{"formula": "a-InGaZnO4 (cooling rate 3 K/ps)", "case": "O atom (bonded to 2 In and 2 Zn at 1.97 to 2.18 Å), quenched, defect-free, sample ID 3", "xc": "LAK on r2SCAN geometries", "remark": "such values missed their lab check; a learned potential made the glass", "quadrupole coupling C_Q of ¹⁷O [MHz]": -1.84}